Simulation summary

We ran MACE-MPA-0 (machine-learned potential) on InNO4 (P3121) and found that its enthalpy of formation is -0.63 eV per atom. When Ca2CoF6 (Cmce) is calculated with PBE+U, the enthalpy of formation is -3.59 eV per atom. We ran vdW-DF-cx on Pb2HfZrO6 (P4/mmm) (remark: doubtful: it includes the strain energy of another functional's geometry) and found that its enthalpy of formation is -2.72 eV per atom. When HfPtSe4 (C2/m) is calculated with r2SCAN+rVV10, the enthalpy of formation is -0.91 eV per atom. We ran DFT (PBEsol) on Co3NiGeSi3 (Pm) and found that its enthalpy of formation is -0.54 eV per atom. When In3GaAsSb3 (Pmm2) is calculated with WC (remark: doubtful: it includes the strain energy of another functional's geometry), the enthalpy of formation is -0.08 eV per atom. We ran PET-OMAD-S (machine-learned potential) on GaBN2 (P3m1) and found that its enthalpy of formation is -0.58 eV per atom. We ran r2SCAN meta-GGA on CsLiNb2O6 (P4/mmm) and found that its enthalpy of formation is -2.53 eV per atom. We ran DFT (PBEsol) on ordered Ta1.6Nb0.4Si (C2/m) and found that its enthalpy of formation is -0.03 eV per atom. We ran DFT (PBE) on Cu2ZnSnO4 (I-4) and found that its enthalpy of formation is -0.84 eV per atom. We ran DFT (PBE) on AuPdIn (P63/mmc) (remark: doubtful: it includes the strain energy of another functional's geometry) and found that its enthalpy of formation is -0.32 eV per atom. When Ge2Ga2O5 (P-3m1) is calculated with DFT-LDA (remark: doubtful: it includes the strain energy of another functional's geometry), the enthalpy of formation is -1.53 eV per atom. We ran rVV10 on Pb5C4Ge (R3m) (remark: doubtful: it includes the strain energy of another functional's geometry) and found that its enthalpy of formation is 1.26 eV per atom. We ran DFT (PBE) on Sc2AlGaN4 (P4/mmm) and found that its enthalpy of formation is -1.13 eV per atom. When ordered GaTe0.25Se0.75 (P-3m1) (P-3m1 site ordering, fraction of unlike pairs = 17%) is calculated with PET-MAD-S 1.6 (machine-learned potential) (remark: doubtful: it includes the strain energy of another functional's geometry), the enthalpy of formation is -0.61 eV per atom. When YPbNI2 (P-6m2) is calculated with rVV10, the enthalpy of formation is -0.84 eV per atom.